crystal; space group; theory; length of lattice vector a [angstrom]; length of lattice vector c [angstrom]; mass per unit volume [g/cm3]; mean distance to the closest neighbouring atom [angstrom]; shortest Nb nearest-neighbour distance [angstrom]; distance from Nb to its farthest first-shell neighbor [angstrom]
rhombohedral Co4 Nb1 Ta1; R-3m; DFT (PBEsol); 4.692; 23.00; 11.58; 2.479; 2.748; 2.873